Ti4Co5Ni in P4/mmm | RPBE (remark: doubtful: it includes the strain energy of another functional's geometry) | heat of formation -0.26 eV atom⁻¹
Ti2WMoSi4 in Pmm2 | r2SCAN (remark: doubtful: it includes the strain energy of another functional's geometry) | heat of formation -0.31 eV atom⁻¹
CdHgBr2I2 in P-4m2 | PBE+D3(BJ) | heat of formation -0.76 eV atom⁻¹
ZrGeO4 in P-421m | PBE (remark: doubtful: it includes the strain energy of another functional's geometry) | heat of formation -2.40 eV atom⁻¹
CoAgGe2 in Pmn2_1 | PET-OMat-S (machine-learned potential) | heat of formation 0.07 eV atom⁻¹
Ti4MoN5 in R-3m | PBE (remark: doubtful: it includes the strain energy of another functional's geometry) | heat of formation -1.43 eV atom⁻¹
Cd4Rh2HgSi in R3m | PET-OMAD-S (machine-learned potential) | heat of formation -0.05 eV atom⁻¹
MgHgBe3S5 in R3m | PET-OMat-S (machine-learned potential) | heat of formation -0.82 eV atom⁻¹
HfSi5N8 in I-4 | PBEsol | heat of formation -1.14 eV atom⁻¹
WGeSi in Pmc2_1 | SCAN (remark: doubtful: it includes the strain energy of another functional's geometry) | heat of formation -0.08 eV atom⁻¹
Ti2NbMoSi4 in Pmm2 | PBE | heat of formation -0.40 eV atom⁻¹
In2AlAsSb2 in P3m1 | PBE | heat of formation -0.17 eV atom⁻¹
InGaSc2N4 in P3m1, P3m1 atomic arrangement with 30% mixed pairs | PBEsol | heat of formation -1.00 eV atom⁻¹
Y3NTe3 in P-62m | PBEsol | heat of formation -1.43 eV atom⁻¹
Co3As4O14 in P-1 | PBE+U | heat of formation -1.51 eV atom⁻¹
Y2Pt2PSb in R3m | PBE | heat of formation -1.12 eV atom⁻¹